RbTl₂NbSe₄ (I4̄2m, No. 121) / MACE-MPA-0 (machine-learned potential) (remark: without LO-TO splitting) / maximum zone-center phonon frequency (no LO-TO splitting) 288 cm^-1
CsAgCaH4 (I4mm) / DFT (r2SCAN) (remark: without LO-TO splitting) / maximum zone-center phonon frequency (no LO-TO splitting) 1498 cm^-1